With r2SCAN-L, we obtain for Ta₂V₃Ni (space group R3̄m) a D(E) averaged from about 0.4 eV below to about 0.4 eV above EF of 1.140 states/eV per atom.
With DFT (r2SCAN), we obtain for the (10-10) surface of Cs2LiCrBr6 (space group P-3m1) (12.9 Å film) an average nearest-neighbor distance ⟨dNN⟩ of 2.769 Å, a height difference between the highest and lowest nuclei in the film of 10.66 Å and a shortest interatomic distance of 2.515 Å.